Q: What does PBE0-D3(BJ) on r2SCAN+rVV10 geometries give for one CO2 molecule in boron-doped amorphous silica (4 B per 15 Si, Si30B8O72 supercell) (at one cell's lowest site, centred 2.96 Å from the nearest atom of the undisturbed glass, closest contact O to B 2.79 Å) (remark: not checked against measurements; the glass is a bond-switching model)?
A: The gas insertion energy E_ins (w.r.t. the free gas, negative for binding) is -0.46 eV.

Task: estimate the r2SCAN on r2SCAN+rVV10 geometries result for one HCl molecule in amorphous GeS2 (at one cell's lowest site, centred 3.56 Å from the nearest atom of the undisturbed glass, closest contact H to S 2.33 Å) (remark: not checked against measurements; a learned potential made the glass; for the intact gas, which may also react with the glass).
Answer: gas insertion energy E_ins (w.r.t. the free gas, negative for binding) -0.26 eV

Q: What does PBEsol on rescaled r2SCAN geometries give for interstitial P in Ni3Si [Pm-3m] (most stable site, P taken from P2 gas) (remark: not checked against measurements; the small cell strains the interstitial, raising its energy)?
A: The dissolution energy neglecting zero-point vibrations is 1.67 eV and the solution energy E_sol with r²SCAN ZPE is 1.72 eV.

Task: estimate the RPBE on r2SCAN geometries result for the point defect Bi_{C} in TiC [Fm-3m, #225] (rich limits set by the pure elements or spontaneous vacancies, ignoring other compounds) (remark: not checked against measurements).
Answer: Bi impurity formation energy in the Ti-rich limit, referenced to bulk Bi 7.47 eV and Bi impurity formation energy in the C-rich limit, referenced to bulk Bi 7.97 eV

Q: What does r2SCAN+rVV10 on r2SCAN geometries give for La_i in amorphous Si4O5N2 (charge +2, Fermi level at mid-gap, mean over cells' lowest sites) (remark: not checked against measurements; a learned potential made the glass; charge or spin leaves the guest in some cells)?
A: The solution energy with bulk lanthanum as the reference state is -1.46 eV and the formation energy with μ_La set to the energy of an isolated La atom is -5.67 eV.

Task: estimate the r²SCAN result for W_i in amorphous Ta3N5 (charge +2, Fermi level at mid-gap, mean over cells' lowest sites) (remark: not checked against measurements; a learned potential made the glass; charge or spin leaves the guest in some cells; the glass settled further in some cells).
Answer: solution energy with bulk tungsten as the reference state -2.77 eV and formation energy with μ_W set to the energy of an isolated W atom -10.69 eV

Task: estimate the RPBE on rescaled r2SCAN geometries result for the point defect C_{i} in MoN [Pnma, #62] (most stable site, C taken from diamond) (remark: not checked against measurements; the defect's cell may have distorted, which slightly raises its energy).
Answer: dissolution energy neglecting zero-point vibrations 3.06 eV

Q: What does rev-vdW-DF2 on r2SCAN+rVV10 geometries give for one HCl molecule in TiSi2O6 with an amorphous structure (at one cell's lowest site, centred 2.75 Å from the nearest atom of the undisturbed glass, closest contact H to O 1.65 Å) (remark: not checked against measurements; a learned potential made the glass; bonds of the glass change; for the intact gas, which may also react with the glass)?
A: The gas insertion energy E_ins (w.r.t. the free gas, negative for binding) is -0.48 eV.

Q: What does PBEsol on r2SCAN geometries give for the point defect Ta_{i} in Nb4N3 [I4/mmm, #139] (remark: not checked against measurements; it pushes an atom of Nb off its site)?
A: The E_sol(Ta) vs. bulk Ta is 7.60 eV.

Q: What does r²SCAN give for the point defect Bi_{Zr} in Zr [P63/mmc, #194] (remark: not checked against measurements)?
A: The E_sol(Bi) vs. bulk Bi is -0.73 eV.

Task: estimate the r²SCAN result for the point defect Zr_{Rh} in RhSi [Pnma, #62] (remark: not checked against measurements; may not be converged with the cell's size).
Answer: heat of solution of zirconium (references: bulk Zr and bulk Rh) 1.73 eV

Q: What does RPBE on rescaled r2SCAN geometries give for S trapped at a vacancy of Si in VSi2 [P6222] (S next to 5 V and 7 Si, including the vacancy's formation, S taken from H2S with release of H2, removed Si referred to the pure element) (remark: not checked against measurements)?
A: The dissolution energy neglecting zero-point vibrations is 1.28 eV and the solution energy E_sol with r²SCAN ZPE is 1.20 eV.

Q: What does r²SCAN give for the V_Ti–I complex in TiAlN2 [I41/amd, #141] (I next to 6 N and 3 Ti, one Al atom moved from its own site to a site of Ti, including the vacancy's formation, I taken from I2 gas, removed Ti referred to the pure element) (remark: not checked against measurements)?
A: The dissolution energy neglecting zero-point vibrations is 12.66 eV and the E_sol (with ZPE) is 12.70 eV.

Task: estimate the rev-vdW-DF2 on r2SCAN+rVV10 geometries result for one N2 molecule in SnO2 with an amorphous structure (at one cell's lowest site, centred 2.24 Å from the nearest atom of the undisturbed glass, closest contact N to O 2.39 Å) (remark: not checked against measurements; a learned potential made the glass; for the intact gas, which may also react with the glass).
Answer: gas insertion energy E_ins (w.r.t. the free gas, negative for binding) 1.03 eV

Task: estimate the PBEsol on r2SCAN geometries result for Ni_i in amorphous SrTiO3 (charge +1, Fermi level at mid-gap, mean over cells' lowest sites) (remark: not checked against measurements; a learned potential made the glass).
Answer: solution energy with bulk nickel as the reference state 0.90 eV and formation energy with μ_Ni set to the energy of an isolated Ni atom -4.56 eV

Q: What does PBEsol on r2SCAN geometries give for a substitutional vanadium impurity at the tungsten site in W2N [I41/amd, #141] (remark: not checked against measurements; the host's order may not be its lowest)?
A: The heat of solution of vanadium (references: bulk V and bulk W) is -1.47 eV.

Task: estimate the rev-vdW-DF2 on r2SCAN+rVV10 geometries result for one Kr atom in Sc2O3 with an amorphous structure (at one cell's lowest site, centred 0.8 Å from the nearest atom of the undisturbed glass, closest contact Kr to O 2.69 Å) (remark: not checked against measurements; a learned potential made the glass; bonds of the glass change).
Answer: gas insertion energy E_ins (w.r.t. the free gas, negative for binding) 2.92 eV

Task: estimate the PBEsol on rescaled r2SCAN geometries result for the point defect P_{i} in NbAl3 [I4/mmm, #139] (most stable site, P next to 5 Al and 3 Nb, host Al displaced off the lattice sites, P taken from P2 gas) (remark: not checked against measurements).
Answer: dissolution energy neglecting zero-point vibrations 2.72 eV and solution energy E_sol with r²SCAN ZPE 2.77 eV

Q: What does optB86b-vdW on r2SCAN geometries give for the point defect Sb_{Si} in TaSi2 [P6222, #180] (rich limits set by the pure elements or spontaneous vacancies, ignoring other compounds) (remark: not checked against measurements)?
A: The Sb impurity formation energy in the Ta-rich limit, referenced to bulk Sb is 1.16 eV and the Sb impurity formation energy in the Si-rich limit, referenced to bulk Sb is 1.84 eV.

Q: What does r²SCAN give for the point defect Be_{Si} in TiSi2 [Cmcm, #63] (the lowest of the inequivalent sites) (remark: not checked against measurements)?
A: The heat of solution of beryllium (references: bulk Be and bulk Si) is -0.13 eV.

Q: What does PBEsol on r2SCAN geometries give for the point defect Sn_{i} in HfC [Fm-3m, #225] (remark: not checked against measurements; it pushes an atom of C off its site)?
A: The E_sol(Sn) vs. bulk Sn is 9.61 eV.

Task: estimate the PBEsol on r2SCAN geometries result for the point defect Mo_{Ni} in Ni2Si [Pnma, #62] (the lowest of the inequivalent sites, rich limits set by the pure elements or spontaneous vacancies, ignoring other compounds) (remark: not checked against measurements).
Answer: Mo impurity formation energy in the Ni-rich limit, referenced to bulk Mo 1.10 eV and Mo impurity formation energy in the Si-rich limit, referenced to bulk Mo 0.16 eV

Task: estimate the RPBE on r2SCAN geometries result for the point defect Re_{Al} in Ni2Al3 [P-3m1, #164] (the lowest of the inequivalent sites, rich limits set by the pure elements or spontaneous vacancies, ignoring other compounds) (remark: not checked against measurements).
Answer: Re impurity formation energy in the Ni-rich limit, referenced to bulk Re 1.47 eV and Re impurity formation energy in the Al-rich limit, referenced to bulk Re 2.46 eV

Q: What does optB86b-vdW on r2SCAN geometries give for the point defect Ni_{Os} in Os [P63/mmc, #194] (remark: not checked against measurements)?
A: The E_sol(Ni) vs. bulk Ni is 0.64 eV.